Simulation summary

| Compound | System | Theory | Remark | Result |
|---|---|---|---|---|
| sublimation Fe2(iPr-amd)4(s) → Fe2(iPr-amd)4(g) | molecular crystal, space group C2/c, 2 formula units per primitive cell | r2SCAN-D4//rev-vdW-DF2 | the same calculation in rev-vdW-DF2 missed its lab check on differences between like compounds | sublimation energy excluding zero-point and thermal contributions 148.6 kJ/mol; approximate solid-to-gas enthalpy change at 298 K (static energy change − 2RT) 143.6 kJ/mol; dispersion component (D4) of the static energy of sublimation 112.0 kJ/mol |
| solid C2H9B3Cl2N4 (SMILES CN(C)B1NB(Cl)NB(Cl)N1) | molecular crystal, space group P-1, 4 formula units per primitive cell | rev-vdW-DF2 | this method missed its lab check on differences between like compounds; this functional's sublimation energies depend on the pseudopotentials | sublimation energy excluding zero-point and thermal contributions 99.7 kJ/mol; ΔH_subl at T = 298 K 94.2 kJ/mol; rigid-molecule static sublimation energy (in-crystal molecular geometry) 101.5 kJ/mol; molecular relaxation energy (gas-phase minimum minus isolated molecule at its crystal geometry) -1.8 kJ/mol |
| solid Co(hfac)2(H2O)2 | molecular crystal, space group C2/c, 2 formula units per primitive cell | r2SCAN-D4//rev-vdW-DF2 | the same calculation in rev-vdW-DF2 missed its lab check on differences between like compounds; the crystal has an imaginary mode | sublimation energy excluding zero-point and thermal contributions 176.7 kJ/mol; ΔH_subl at T = 298 K 170.5 kJ/mol; dispersion component (D4) of the static energy of sublimation 64.6 kJ/mol |
| solid Pt(cod)(C4F9)2 (C4F9 has SMILES F[C-](F)C(F)(F)C(F)(F)C(F)(F)F) | molecular crystal, space group P-1, 4 formula units per primitive cell | rev-vdW-DF2 | this method missed its lab check on differences between like compounds; this functional's sublimation energies depend on the pseudopotentials | sublimation energy excluding zero-point and thermal contributions 133.5 kJ/mol; approximate solid-to-gas enthalpy change at 298 K (static energy change − 2RT) 128.5 kJ/mol; rigid-molecule static sublimation energy (in-crystal molecular geometry) 145.5 kJ/mol; molecular relaxation energy (gas-phase minimum minus isolated molecule at its crystal geometry) -12.0 kJ/mol |
| solid Bi(C15H39N4Si3) (C15H39N4Si3 has SMILES C[Si](C)(C)[N-]CCN(CC[N-][Si](C)(C)C)CC[N-][Si](C)(C)C) | molecular crystal, space group R-3, 2 formula units per primitive cell | r2SCAN-D4//rev-vdW-DF2 | the same calculation in rev-vdW-DF2 missed its lab check on differences between like compounds | sublimation energy excluding zero-point and thermal contributions 126.9 kJ/mol; ΔH_subl at T = 298 K 123.0 kJ/mol; dispersion component (D4) of the static energy of sublimation 93.0 kJ/mol |
| solid C20H44Cl2N4Si2 (SMILES CC(C)(C)N1CCN(C(C)(C)C)[Si]1(Cl)[Si]1(Cl)N(C(C)(C)C)CCN1C(C)(C)C) | molecular crystal, space group P21/c, 4 formula units per primitive cell | rev-vdW-DF2 | this method missed its lab check on differences between like compounds; this functional's sublimation energies depend on the pseudopotentials | sublimation energy excluding zero-point and thermal contributions 145.0 kJ/mol; approximate solid-to-gas enthalpy change at 298 K (static energy change − 2RT) 140.0 kJ/mol; rigid-molecule static sublimation energy (in-crystal molecular geometry) 148.6 kJ/mol; molecular relaxation energy (gas-phase minimum minus isolated molecule at its crystal geometry) -3.6 kJ/mol |
| the sublimation Al2(C6H15OSi)4H2(s) → Al2(C6H15OSi)4H2(g) (C6H15OSi has SMILES CC(C)(C)[Si](C)(C)[O-]) | molecular crystal, space group Pbcn, 4 formula units per primitive cell | rev-vdW-DF2 | this method missed its lab check on differences between like compounds; this functional's sublimation energies depend on the pseudopotentials | sublimation energy excluding zero-point and thermal contributions 160.9 kJ/mol; approximate solid-to-gas enthalpy change at 298 K (static energy change − 2RT) 155.9 kJ/mol; rigid-molecule static sublimation energy (in-crystal molecular geometry) 171.2 kJ/mol; molecular relaxation energy (gas-phase minimum minus isolated molecule at its crystal geometry) -10.3 kJ/mol |
| solid Sn(C12H28NP2SeTe)2 (C12H28NP2SeTe has SMILES CC(C)P(=[Se])(N=P([Te-])(C(C)C)C(C)C)C(C)C) | molecular crystal, space group P21/c, 4 formula units per primitive cell | r2SCAN-D4//rev-vdW-DF2 | the same calculation in rev-vdW-DF2 missed its lab check on differences between like compounds | sublimation energy excluding zero-point and thermal contributions 189.5 kJ/mol; approximate solid-to-gas enthalpy change at 298 K (static energy change − 2RT) 184.6 kJ/mol; dispersion component (D4) of the static energy of sublimation 134.8 kJ/mol |
| solid Cu(C8H23Si3)(C11H20N2) (C8H23Si3 has SMILES CC[Si-]([Si](C)(C)C)[Si](C)(C)C, C11H20N2 has SMILES CC(C)(C)n1[c-][n+](C(C)(C)C)cc1) | molecular crystal, space group P-1, 2 formula units per primitive cell | r2SCAN-D4//rev-vdW-DF2 | the same calculation in rev-vdW-DF2 missed its lab check on differences between like compounds | sublimation energy excluding zero-point and thermal contributions 134.0 kJ/mol; ΔH_subl at T = 298 K 130.0 kJ/mol; dispersion component (D4) of the static energy of sublimation 91.8 kJ/mol |